Calculated properties

Q: What does TASK give for FrScO2 in I-42d?
A: The computed direct band gap is 5.902 eV.

Task: estimate the evGW0@r2SCAN result for SeO2 (selenious anhydride) in Aea2.
Answer: computed direct band gap 4.324 eV

Q: What does HSE06 give for ZrCoAs in F-43m (-1.2% biaxial strain in the (001) plane)?
A: The computed direct band gap is 2.804 eV, the ΔE vs. the undeformed cell is 5.384 meV per atom and the ⟨σ∥⟩ (tension positive) is -4.372 GPa.

Q: What does HSE06 give for CdGa4P4S in R3m?
A: The computed direct band gap is 2.388 eV.